First-principles data

Task: estimate the DFT (r2SCAN) result for an O atom (bonded to 1 In, 1 Ga and 1 Zn; 3.51 Å from the defect) at interstitial H (charge +1; as a hydroxyl; nearest metals Zn at 2.6 Å, Zn at 2.6 Å and In at 3.1 Å) in low-density amorphous InGaZnO$_4$ (4.75 g/cm³) (remark: such values missed their lab check; a learned potential made the glass).
Answer: nuclear quadrupole coupling constant C_Q of ¹⁷O 4.84 MHz and asymmetry η$_Q$ of the quadrupole coupling tensor 0.55